Computed values

r2SCAN+U predicts that ZnVO7Se2 (space group P21/c) has a shear elastic modulus of 25.2 GPa, a tensile modulus of 62.4 GPa, a Poisson's ratio ν of 0.24, a theoretical density of 4.13 g/cm³, a modulus of hydrostatic compression of 34.1 GPa and a universal anisotropy index A^U of 3.1. Experimentally, ZnVO7Se2 (monoclinic) has a density of 4.131 g/cm³ (calculated from cell, X-ray). r2SCAN+rVV10 gives TbTlTe2 (space group R-3m) a shear elastic modulus of 22.1 GPa, a tensile modulus of 55.1 GPa, a Poisson's ratio ν of 0.25, a theoretical density of 7.52 g/cm³, a modulus of hydrostatic compression of 36.2 GPa and a universal anisotropy index A^U of 1.4. Experimentally, it has a density of 7.31 g/cm³ (α-NaFeO2 type, X-ray density).